Simulation summary

Compound  Symmetry  Case  Theory  Atomic volume [Å^3/atom]
CsRbSiBrI5  Imm2  +2.4% biaxial strain in the (001) plane  r2SCAN  41.9